Simulation summary

- monoclinic Pb5 Sn1 Te6 (C2/m): HSE06 calculated smallest direct gap 0.910 eV
- monoclinic Be1 Mg1 S6 Zn4 (Cm): HSE06 calculated smallest direct gap 3.865 eV, hole mass (harmonic mean over directions) 0.570 m_e